compound, symmetry, theory, lowest optical phonon at the zone centre (negative if imaginary) [cm⁻¹], mean electronic relative permittivity, long-wavelength refractive index (mean over directions)
SnCs2Cl5Br, #107, PBEsol, 39.96, 3.074, 1.753